DFT results

(111) surface of silicon with every outermost atom terminated by a single hydrogen atom, etch step (*Si)GeHCl2 + HCl(g) → *SiH + GeHCl3(g) (HCl breaking the last Ge-Si back bond), lateral cell size: 1.15 nm² by transition-state theory on RPBE//r2SCAN+rVV10 (remark: r2SCAN+rVV10 missed its lab check on barriers) -> common logarithm of the rate in s⁻¹ per empty site for crossing the barrier from the gas at 1 Torr and 25 °C -32.2, common logarithm of the rate in s⁻¹ per empty site for crossing the barrier from the gas at 1 Torr and 250 °C -17.2, common logarithm of the rate in s⁻¹ per empty site for crossing the barrier from the gas at 1 Torr and 600 °C -9.2